Calculated properties

C_Al-H_i in α-Al2O3 (charge +2, C1 symmetry, local vibrational mode: the 2nd highest of 6) was studied in PBEsol at r2SCAN's lattice (remark: its lab check passed, but had no case like this; may depend on the cell's size and k-points), where its vibrational frequency in the harmonic approximation equals 1474 1/cm.
Within RPBE at r2SCAN's lattice, C on O's site next to C on O's site in α-quartz SiO2 (space group P3221) (charge -1, C1 symmetry, local vibrational mode: the 2nd highest of 2, shared by the defect's C and C, in a phonon gap) (remark: its lab check passed, but had no case like this) is found to have a vibrational frequency in the harmonic approximation of 932 1/cm.
The band of the rock of PH2 bonded to Si (one mode per cell) at the reacting site after the step PH3(g) → PH2* + H* (at an adatom and the nearest rest atom (bare Si and bare Si)) on clean Si(111)-2×2 with adatoms (1.5 nm² cell) was studied in PBEsol (remark: the product may have lower forms), where its vibrational frequency in the harmonic approximation equals 656 1/cm.
The band of the rock of SiH2 bonded to Ge and Si (mixed with the rock of SiH3 bonded to Si; one mode per cell) at the reacting site after the step Si2H6(g) → Si2H5* + H* (at neighbouring atoms of two dimers in one row (bare Ge and bare Ge)) on clean Ge(001)-(2×1) surface (computational cell 2.6 nm² in area) was studied in PBEsol (remark: the product may have lower forms), where its vibrational frequency in the harmonic approximation equals 315 1/cm.
Within HSE06 at r2SCAN's lattice, Ti_Si-H_i in beta-Si3N4 (charge -1, Cs symmetry, local vibrational mode: the highest of 8, mainly a stretch of Ti-H) is found to have a vibrational frequency in the harmonic approximation of 1736 1/cm.
Interstitial C next to interstitial H in 4H-SiC (space group P63mc) (4H polytype, charge -1, C1 symmetry, local vibrational mode: the 3rd highest of 7 found about its light atoms, an asymmetric C-C-Si stretch) was studied in RPBE at r2SCAN's lattice (remark: further local modes may be missing), where its vibrational frequency in the harmonic approximation equals 1328 1/cm.
Within r2SCAN, Si on Hf's site next to interstitial H in monoclinic HfO2 (space group P21/c) (charge +1, C1 symmetry, local vibrational mode: the 5th highest of 6, mainly a stretch of O-Si) (remark: its lab check passed, but had no case like this; may lie within the host's longitudinal optical band) is found to have a vibrational frequency in the harmonic approximation of 865 1/cm, a harmonic frequency with the defect's ²⁸Si replaced by ³⁰Si of 854 1/cm and a harmonic wavenumber after ¹⁶O → ¹⁸O isotopic substitution of one oxygen atom 1.66 Å from the defect's silicon of 846 1/cm.
gaseous Ta(NH2) (name: amidotantalum) was studied in ωB97X-D3(BJ), where its mode 1 harmonic frequency (6 modes sorted low to high) equals 551 1/cm, its mode 2 harmonic frequency (6 modes sorted low to high) equals 581 1/cm, its mode 3 harmonic frequency (6 modes sorted low to high) equals 694 1/cm, its mode 4 harmonic frequency (6 modes sorted low to high) equals 1565 1/cm, its mode 5 harmonic frequency (6 modes sorted low to high) equals 3517 1/cm and its mode 6 harmonic frequency (6 modes sorted low to high) equals 3605 1/cm.